First-principles data

Q: What does r2SCAN with HSE06 band edges give for As$_{i}$ in CuPt-ordered Ga$_{2}$AsP (space group R3m) (at the chemical potential limit most favorable to the defect)?
A: The formation energy with the Fermi level at midgap is 3.86 eV.

Task: estimate the r2SCAN+rVV10 with HSE06 band edges result for Al$_{Si}$ in AgCuCdSiTe$_{4}$ (space group I$\bar{4}$) (at the chemical potential limit most favorable to the defect).
Answer: formation energy with the Fermi level at midgap 0.13 eV